DFT results

## Ni₂PtFe₃ (P4/mmm), (110) facet, 3.6 Å thick film
PBEsol+DMFT results
largest lasting moment of a d shell in the paramagnet: 2.840 μB
largest instantaneous moment of a d shell: 2.962 μB

## Pb3SnO6 (R-3)
DFT (PBEsol) results
bulk modulus: 105 GPa

## Cr₃V (Cmcm)
SOGGA results
density of states within about 0.2 eV of the Fermi level: 0.549 states/eV per atom

## Nb4GaGe (P4/mcc), (101) surface, 10.0 Å film
hybrid DFT (HSE06) results
remark: doubtful: it includes the strain energy of another functional's geometry
surface energy: 2.3 J/m²

## FeSeO (P2₁/c), (010) facet, 10.3 Å thick film
DFT (PBEsol) results
work function: 5.1 eV

## PbSe₂ (Pnnm), neutral Se-on-Pb antisite (SePb), calculated in a cell of 24 atoms
r2SCAN0 results
calculated widest gap near the Fermi level: 0.845 eV
calculated gap between filled and empty levels: 0.845 eV

## Y₁₂SiGeTe₆Se₄ (C2/m)
DFT (PBEsol) results
formation energy: -1.5 eV per atom

## W3MoS5Te3 (Pm), As substituting for S (site 4 of 5), 1 in 10
r2SCAN+D3(BJ) results
lattice constant a: 5.665 Å
lattice constant b: 3.280 Å
lattice constant c: 13.30 Å
mean distance from the doped site to its 3 nearest neighbours: 2.562 Å
change in volume per atom: -0.331 %

## PdCo₃Ti₄ (R-3m)
vdW-DF-cx results
density of states within about 0.4 eV of the Fermi level: 1.290 states/eV per atom
spin polarisation near the Fermi level: 2.28 %
largest spin moment on one atom: 0.583 μB

## Al₂LuLaO₆ (Imm2), neutral missing La atom (VLa), 40-atom cell, chemical potentials of the pure elements
SevenNet-0 (machine-learned potential) results
formation energy: 11.9 eV

## Bi₂CoHf₄ (C2/c), Ir on the Co site (IrCo), substituted fraction x = 1/4
DFT (r2SCAN) results
substitution energy: -1.4 eV

## NaBS₂ (R-3c), As on the S site (AsS) (2-fold site), substituted fraction x = 1/24
r2SCAN0 results
calculated gap between filled and empty levels: 2.317 eV
net spin moment of the cell: 1 μB
largest spin moment on one atom: 0.358 μB

## W2Mo2GeSi7 (Cm), neutral Mo vacancy, 36-atom cell
hybrid DFT (HSE06) results
density of states within about 0.4 eV of the Fermi level: 0.088 states/eV per atom

## SnMoNb₆ (Pm-3), As on the Sn site (AsSn), substituted fraction x = 1/4
hybrid DFT (HSE06) results
density of states within about 0.4 eV of the Fermi level: 0.556 states/eV per atom

## HgCd₆MgTe₈ (Pm), Bi on the Te site (BiTe) (site 7 of 8), substituted fraction x = 1/16
DFT (r2SCAN) results
remark: doubtful: the moment doesn't fit the electron count, so bands are partly filled on this k-mesh
calculated widest gap near the Fermi level: 0.415 eV
calculated gap between filled and empty levels: 0.000 eV

## Pt₂Se₃S (C2/m)
rev-vdW-DF2 results
formation energy: -0.4 eV per atom